First-principles data

Task: estimate the ωB97M-V/SMD//B3LYP-D4 with no outer waters result for [Cr(C2H4NO2)(OH)(H2O)3]⁺(aq) (octahedral, quartet, ligand bound by 1 amine N and 1 carboxyl O; ligand, in any protonation state: glycinate).
Answer: intrinsic atomic orbital charge on Cr 1.52 e, intrinsic atomic orbital charge on the glycinate ligand -0.47 e, intrinsic atomic orbital charge on the hydroxide ligand -0.59 e, mean intrinsic atomic orbital charge per water ligand 0.18 e, intrinsic atomic orbital charge on the most positive H 0.445 e and spin population on Cr 2.92